We ran DFT-r2SCAN on Cs5 Ge3 in C2 and found that its crystal density is 3.04 g/cm3, its energy above the lowest-energy combination of other phases is 23 meV per atom, its cohesion energy is 2.10 eV atom⁻¹ and its Fermi-level density of states is 0.26 per eV per atom.
When N1 Ru1 W2 in P-6m2 is calculated with DFT-r2SCAN, the crystal density is 16.06 g/cm3, the energy above the lowest-energy combination of other phases is -16 meV per atom, the cohesion energy is 7.03 eV atom⁻¹ and the Fermi-level density of states is 0.45 per eV per atom.
We ran DFT-r2SCAN on the B2 Ta2 W1(211) surface in P4/mbm and found that its workfunction is 4.2 eV.
We ran DFT-r2SCAN on the C2 Ta3(10-11) surface in P-3m1 and found that its workfunction is 3.8 eV.
When N2 Rb1 Ta1 in P4/nmm is calculated with r2SCAN+rVV10, the formation enthalpy is -1.0 eV atom⁻¹.
We ran DFT-r2SCAN on Bi9 La2 O2 Pb1 Se7 in Cm and found that its net magnetic moment μ is 0.0 μB/atom.
When Ca36N11HTe18 in C2 is calculated with DFT-r2SCAN, the formation enthalpy is -1.5 eV atom⁻¹.
When Ba1 O5 Pd1 Sm2 in P4/mbm is calculated with G0W0@r2SCAN (remark: 4f levels left out), the min. Eg^dir (G0W0, r2SCAN start) is 4.27 eV and the offset of the smallest direct gap above the band gap in G0W0 starting from r2SCAN is 0.09 eV.